First-principles data

## Nb3B4 in Immm, (112) surface
r²SCAN results
work function: 4.30 eV
lab value: Nb3B4 (Immm): work function = 3.88 eV (extrapolated to 0 K from linear high-temperature dependence)